Q: What does RPBE give for the (103) surface plane of tetragonal CoPt2 [I4/mmm] (slab: large)?
A: The ΔE_H (RPBE) is -0.37 eV, the energy of adsorption of CO (GGA-RPBE) is -1.45 eV and the RPBE ΔΔE_ads (H − CO) is 1.08 eV.